Computed values

## tetragonal Na3PS4 in P-421c
r2SCAN meta-GGA results
mean longitudinal polar phonon: 27 meV

## Cl2NbS2 in No. 12
r2SCAN+rVV10 and r2SCAN results
mean longitudinal polar phonon: 34 meV

## Hf2N2Se in P63/mmc
r2SCAN meta-GGA results
mean longitudinal polar phonon: 56 meV

## Cu3NbSeTe3 in No. 160
r2SCAN+rVV10 and r2SCAN results
mean longitudinal polar phonon: 21 meV

## O6SrV2 in No. 62
r2SCAN meta-GGA results
mean longitudinal polar phonon: 61 meV

## HfMgS5Sr2 in No. 36
r2SCAN meta-GGA results
mean longitudinal polar phonon: 30 meV

## SrCaTeSe in R3m
r2SCAN+rVV10 and r2SCAN results
mean longitudinal polar phonon: 26 meV

## BaFS2Y in No. 123
r2SCAN+rVV10 and r2SCAN results
mean longitudinal polar phonon: 26 meV

## SrLuCuS3 in Cmcm
r2SCAN meta-GGA results
mean longitudinal polar phonon: 31 meV

## CaO3Sn2 in No. 62
r2SCAN+rVV10 and r2SCAN results
mean longitudinal polar phonon: 62 meV

## O4Sc2Sr in No. 227
r2SCAN meta-GGA results
mean longitudinal polar phonon: 72 meV

## rock salt PbTe in No. 225
r2SCAN+rVV10 and r2SCAN results
mean longitudinal polar phonon: 15 meV

## CuS2ScSrTe in No. 63
r2SCAN meta-GGA results
mean longitudinal polar phonon: 30 meV

## BaTe2 in I4/mcm
r2SCAN+rVV10 and r2SCAN results
mean longitudinal polar phonon: 15 meV

## Ba2N3Nb in No. 15
r2SCAN meta-GGA results
mean longitudinal polar phonon: 41 meV

## SrNbSbO6 in P-31c
r2SCAN meta-GGA results
mean longitudinal polar phonon: 62 meV

## NbO2F in Cc
r2SCAN meta-GGA results
mean longitudinal polar phonon: 82 meV

## GaN3Sr3 in No. 176
r2SCAN meta-GGA results
mean longitudinal polar phonon: 50 meV

## GaS5Sr2Y in No. 36
r2SCAN meta-GGA results
mean longitudinal polar phonon: 32 meV

## AsOF in P21
r2SCAN+rVV10 and r2SCAN results
mean longitudinal polar phonon: 61 meV

## Mg5ZnN4 in Pmmn
r2SCAN meta-GGA results
mean longitudinal polar phonon: 61 meV

## Al2CaS4 in No. 70
r2SCAN meta-GGA results
mean longitudinal polar phonon: 39 meV

## Cd4SSeTe2 in No. 121
r2SCAN+rVV10 and r2SCAN results
mean longitudinal polar phonon: 26 meV

## La2MgNiO6 in No. 148
r2SCAN+U results
mean longitudinal polar phonon: 53 meV

## OS2Tm2 in No. 14
r2SCAN meta-GGA results
mean longitudinal polar phonon: 44 meV

## TmTaO4 in P2/c
r2SCAN meta-GGA results
mean longitudinal polar phonon: 70 meV

## Ag2Al2SeTe3 in No. 5
r2SCAN+rVV10 and r2SCAN results
mean longitudinal polar phonon: 30 meV

## RhSbTe in P213
r2SCAN meta-GGA results
mean longitudinal polar phonon: 25 meV

## P2SiSr in No. 122
r2SCAN meta-GGA results
mean longitudinal polar phonon: 28 meV

## BaCuErSe3 in No. 63
r2SCAN+rVV10 and r2SCAN results
mean longitudinal polar phonon: 22 meV

## CaHfN2 in No. 166
r2SCAN meta-GGA results
mean longitudinal polar phonon: 70 meV

## Sr3Al2WO9 in P-3m1
r2SCAN meta-GGA results
mean longitudinal polar phonon: 77 meV